DFT results

r²SCAN predicts that BaZn3V2O8(OH)2 (space group R-3m, rhombohedral) has a ρ_calc of 4.65 g/cc, a formation energy ΔEcp relative to the most competing phases of -15 meV/atom and an E_coh of 4.90 eV per atom.
r2SCAN+U gives BaCrF4 (space group R-3, rhombohedral) a volume per atom of 17.6 Å³ per atom.